First-principles data

When Y2Ni4AgGe3 in P-4m2 is calculated with DFT (r2SCAN), the width of the photon-energy range with hyperbolic dispersion is 0.00 eV and the average interband ε₂ between 800 and 2500 nm is 30.
We ran DFT (r2SCAN) on Cu3AgIn in C2/m, #12 and found that its width of the photon-energy range with hyperbolic dispersion is 0.00 eV and its average interband ε₂ between 800 and 2500 nm is 56.
When CaLa2SbN in P4/mmm, #123 is calculated with r²SCAN+rVV10, the width of the photon-energy range with hyperbolic dispersion is 0.00 eV and the average interband ε₂ between 800 and 2500 nm is 15.
We ran DFT (r2SCAN) on Y3Mg7Ir4 in C2/m, #12 and found that its width of the photon-energy range with hyperbolic dispersion is 0.00 eV and its average interband ε₂ between 800 and 2500 nm is 44.
When La2Zn3Ga4Sn in P-4m2, #115 is calculated with DFT (r2SCAN), the width of the photon-energy range with hyperbolic dispersion is 0.00 eV and the average interband ε₂ between 800 and 2500 nm is 49.
When Zr3Cu in P4/mmm, #123 is calculated with DFT (r2SCAN), the width of the photon-energy range with hyperbolic dispersion is 0.00 eV and the average interband ε₂ between 800 and 2500 nm is 55.
When V3Rh in Immm is calculated with DFT (r2SCAN), the width of the photon-energy range with hyperbolic dispersion is 0.00 eV and the average interband ε₂ between 800 and 2500 nm is 65.
When LaYSbO2 in I4mm, #107 is calculated with DFT (r2SCAN), the width of the photon-energy range with hyperbolic dispersion is 1.73 eV and the average interband ε₂ between 800 and 2500 nm is 0.16.
We ran DFT (r2SCAN) on La2PdCu2 in C2/m and found that its width of the photon-energy range with hyperbolic dispersion is 0.00 eV and its average interband ε₂ between 800 and 2500 nm is 43.
When Sc3Mg2Rh in Cmmm, #65 is calculated with DFT (r2SCAN), the width of the photon-energy range with hyperbolic dispersion is 0.00 eV and the average interband ε₂ between 800 and 2500 nm is 37.
We ran DFT (r2SCAN) on BaRhSi2 in Cmcm, #63 and found that its width of the photon-energy range with hyperbolic dispersion is 0.00 eV and its average interband ε₂ between 800 and 2500 nm is 24.
We ran r²SCAN+rVV10 on Co2PdTe6 in P-31m, #162 and found that its width of the photon-energy range with hyperbolic dispersion is 0.00 eV and its average interband ε₂ between 800 and 2500 nm is 29.
We ran DFT (r2SCAN) on CaLa2Au in Cmcm, #63 and found that its width of the photon-energy range with hyperbolic dispersion is 0.00 eV and its average interband ε₂ between 800 and 2500 nm is 41.
We ran DFT (r2SCAN) on LaNi4Al in Cmmm and found that its width of the photon-energy range with hyperbolic dispersion is 0.00 eV and its average interband ε₂ between 800 and 2500 nm is 50.
We ran DFT (r2SCAN) on Ba2AgIn4Ga3 in P-4m2, #115 and found that its width of the photon-energy range with hyperbolic dispersion is 0.00 eV and its average interband ε₂ between 800 and 2500 nm is 30.
When YSnBi in Cmcm, #63 is calculated with r²SCAN+rVV10, the width of the photon-energy range with hyperbolic dispersion is 0.00 eV and the average interband ε₂ between 800 and 2500 nm is 30.